Computed values

amorphous oxide with a metal composition of In:Ga:Zn = 1:1:4, Zn atom (bonded to 4 O; 3.62 Å from the defect) at interstitial H (charge +1; as a hydroxyl; nearest metals Ga at 2.4 Å, Zn at 2.6 Å, In at 2.6 Å, Ga at 3.1 Å and Ga at 3.5 Å) by LAK on r2SCAN geometries (remark: such values missed their lab check; a learned potential made the glass) -> ⁶⁷Zn NMR quadrupolar coupling parameter C_Q 21.4 MHz
InGaZnO4 (amorphous), Zn atom (bonded to 4 O; 2.70 Å from the defect) at interstitial H (charge -1; as H on metal; nearest metals Zn at 1.6 Å, Ga at 1.9 Å, Zn at 2.7 Å, Zn at 3.0 Å and Zn at 3.6 Å) by LAK on r2SCAN geometries (remark: such values missed their lab check; a learned potential made the glass; usually not the lowest form at this charge) -> ⁶⁷Zn NMR quadrupolar coupling parameter C_Q -30.3 MHz
amorphous oxide with a metal composition of In:Ga:Zn = 1:1:2, Zn atom (bonded to 4 O; 3.53 Å from the defect) at interstitial H (charge -1; as H on metal; nearest metals Zn at 1.7 Å, In at 1.9 Å, Ga at 2.9 Å, Zn at 3.4 Å and Zn at 3.5 Å) by LAK on r2SCAN geometries (remark: such values missed their lab check; a learned potential made the glass; usually not the lowest form at this charge) -> ⁶⁷Zn NMR quadrupolar coupling parameter C_Q -12.9 MHz
amorphous oxide with a metal composition of In:Ga:Zn = 5:1:3, Zn atom (bonded to 4 O; to 5 O without the defect; 2.29 Å from the defect) at an O vacancy (charge +2; the missing O was bonded to 1 In, 1 Ga and 2 Zn; nearest metals Zn at 2.0 Å, Zn at 2.3 Å, In at 2.6 Å, Ga at 2.9 Å and Ga at 3.2 Å) by LAK on r2SCAN geometries (remark: such values missed their lab check; a learned potential made the glass; includes a lasting rearrangement of the glass) -> ⁶⁷Zn NMR quadrupolar coupling parameter C_Q 25.2 MHz
amorphous indium-zinc oxide (1:3 In:Zn), Zn atom (bonded to 4 O; 3.02 Å from the defect) at an O vacancy (charge 0; the missing O was bonded to 1 In and 3 Zn; nearest metals Zn at 1.7 Å, In at 1.9 Å, Zn at 1.9 Å, Zn at 2.2 Å and Zn at 3.0 Å) by DFT (r2SCAN) (remark: such values missed their lab check; a learned potential made the glass; it may ionize in a larger cell) -> ⁶⁷Zn NMR quadrupolar coupling parameter C_Q 21.5 MHz, asymmetry parameter η of the electric field gradient tensor 0.14
amorphous gallium-zinc oxide (1:5 Ga:Zn), Zn atom (bonded to 4 O; to 3 O without the defect; 3.78 Å from the defect) at an O vacancy (charge 0; the missing O was bonded to 4 Zn; nearest metals Zn at 1.5 Å, Zn at 1.6 Å, Zn at 2.3 Å, Zn at 2.4 Å and Zn at 3.6 Å) by LAK on r2SCAN geometries (remark: such values missed their lab check; a learned potential made the glass) -> ⁶⁷Zn NMR quadrupolar coupling parameter C_Q 41.1 MHz
amorphous indium-zinc oxide (1:1 In:Zn), Zn atom (bonded to 4 O; to 5 O without the defect; 2.38 Å from the defect) at interstitial H (charge +1; as a hydroxyl; nearest metals Zn at 2.4 Å, In at 2.5 Å, Zn at 2.6 Å, In at 2.7 Å and Zn at 2.7 Å) by HSE06 on r2SCAN geometries (remark: such values missed their lab check; a learned potential made the glass; includes a lasting rearrangement of the glass) -> ⁶⁷Zn NMR quadrupolar coupling parameter C_Q 12.2 MHz
amorphous oxide with a metal composition of In:Ga:Zn = 1:3:2, Zn atom (neighbours O at 1.94, 1.94, 1.98 and 2.07 Å; nearest metal Ga at 2.97 Å; 2.38 Å from the defect) at interstitial H (charge +1; as a hydroxyl; nearest metals Zn at 2.4 Å, Zn at 2.5 Å, In at 2.6 Å, Zn at 2.7 Å and Zn at 3.0 Å) by HSE06 on r2SCAN geometries (remark: such values missed their lab check; a learned potential made the glass) -> ⁶⁷Zn NMR quadrupolar coupling parameter C_Q -18.9 MHz, asymmetry parameter η of the electric field gradient tensor 0.74
amorphous oxide with a metal composition of In:Ga:Zn = 1:3:6, Zn atom (bonded to 4 O; 3.39 Å from the defect) at an O vacancy (charge 0; the missing O was bonded to 1 Ga and 3 Zn; nearest metals Zn at 1.5 Å, Ga at 1.5 Å, Zn at 2.0 Å, Zn at 2.3 Å and Zn at 3.4 Å) by DFT (r2SCAN) (remark: such values missed their lab check; a learned potential made the glass) -> ⁶⁷Zn NMR quadrupolar coupling parameter C_Q 37.1 MHz, asymmetry parameter η of the electric field gradient tensor 0.69
amorphous oxide with a metal composition of In:Ga:Zn = 4:1:1, Zn atom (bonded to 4 O; 3.06 Å from the defect) at interstitial H (charge -1; as a hydroxyl; nearest metals In at 2.4 Å, Zn at 2.6 Å, In at 2.8 Å, In at 2.8 Å and In at 3.1 Å) by DFT (r2SCAN) (remark: such values missed their lab check; a learned potential made the glass; metals trap two of the electrons, and in HSE06 such forms are almost never as stable as charge +1; includes a lasting rearrangement of the glass) -> ⁶⁷Zn NMR quadrupolar coupling parameter C_Q 46.4 MHz, asymmetry parameter η of the electric field gradient tensor 0.23
amorphous oxide with a metal composition of In:Ga:Zn = 4:2:3, Zn atom (bonded to 4 O; 3.52 Å from the defect) at an O vacancy (charge +2; the missing O was bonded to 1 In, 1 Ga and 2 Zn; nearest metals Zn at 2.1 Å, In at 2.5 Å, Ga at 2.6 Å, Zn at 2.7 Å and Zn at 3.5 Å) by HSE06 on r2SCAN geometries (remark: such values missed their lab check; a learned potential made the glass; includes a lasting rearrangement of the glass) -> ⁶⁷Zn NMR quadrupolar coupling parameter C_Q 14.2 MHz
amorphous oxide with a metal composition of In:Ga:Zn = 2:1:1, Zn atom (neighbours O at 1.96, 1.97, 2.01 and 2.05 Å; nearest metal Ga at 2.91 Å; 2.12 Å from the defect) at an O vacancy (charge +2; the missing O was bonded to 2 In and 2 Zn; nearest metals Zn at 1.8 Å, Zn at 2.1 Å, In at 2.3 Å, In at 2.7 Å and Ga at 3.3 Å) by DFT (r2SCAN) (remark: such values missed their lab check; a learned potential made the glass; includes a lasting rearrangement of the glass) -> ⁶⁷Zn NMR quadrupolar coupling parameter C_Q 17.5 MHz, asymmetry parameter η of the electric field gradient tensor 0.43
amorphous In-Zn oxide (In:Zn = 1:5), Zn atom (bonded to 4 O; to 5 O without the defect; 2.36 Å from the defect) at an O vacancy holding one H (charge -1; as H on metal; the missing O was bonded to 4 Zn; nearest metals Zn at 1.8 Å, Zn at 1.9 Å, Zn at 2.4 Å, Zn at 2.6 Å and Zn at 3.2 Å) by DFT (r2SCAN) (remark: such values missed their lab check; a learned potential made the glass; it may ionize in a larger cell; metals trap two of the electrons, and in HSE06 such forms are almost never as stable as charge +1) -> ⁶⁷Zn NMR quadrupolar coupling parameter C_Q -17.7 MHz, asymmetry parameter η of the electric field gradient tensor 0.41